Simulation summary

According to r²SCAN, a randomly substituted solid solution of (V₀.₇₅Nb₀.₂₅)₂B₃ (space group Cmcm) has an alloy formation energy relative to the end members of 34.8 meV atom⁻¹, an interaction parameter Ω of 0.465 eV per shared site, a theoretical density of 5.90 g cm⁻³ and a deviation from Vegard's law, (V − V_Vegard)/V_Vegard of 0.9 %. According to r²SCAN, a randomly substituted solid solution of TiC₀.₂₃₃N₀.₇₆₇ (space group Fm3̄m) has an alloy formation energy relative to the end members of -22.1 meV atom⁻¹, an interaction parameter Ω of -0.247 eV per shared site, a theoretical density of 5.30 g cm⁻³ and a deviation from Vegard's law, (V − V_Vegard)/V_Vegard of 0.0 %.